When ordered Ba$_2$IrAl$_{0.25}$Ga$_{0.75}$ [R3m, #160] is calculated with DFT-PBEsol, the computed energy gap is 0.0 eV.